First-principles data

| Crystal | Space group | Case | Functional | Remark | ⁸⁷Sr Fermi contact constant a [MHz] | Dipolar hyperfine coupling constant T of ⁸⁷Sr (A∥ = a_iso + 2T) [MHz] |
|---|---|---|---|---|---|---|
| wurtzite AlN | P63mc | Sr on Al's site, charge +1, spin 1, about Cs symmetry, nucleus: Sr with 5 N at 2.28 to 2.90 Å, part of the defect, 2.3 Å from the atom with the most spin | HSE06 | the isotropic part lacks core polarization | -26.5 | -6.19 |